Simulation summary

formula & case & functional & remark & E$_{B}$(Ta 4f7/2) (E$_{F}$ = 0, calibrated to one experimental line) [eV] & Ta 4f7/2 core-level shift with respect to the substrate line [eV] \\
\hline
clean Ta(110) surface & surface Ta atom (bonded to 10 Ta, and to Ti of the adsorbate; 0.3 Å below the adsorbate-free surface's top heavy atom) beside the adsorbed product of the step TiCl3* → TiCl2* + Cl* (earlier: TiCl4 dissociates at its bond to Cl), surface concentration Γ = 0.81 nm⁻² & RPBE ΔSCF on r²SCAN+rVV10 geometries & its lab check passed, but had no case like this; may be in another magnetic state; the product may have lower forms & 21.34 & -0.23 \\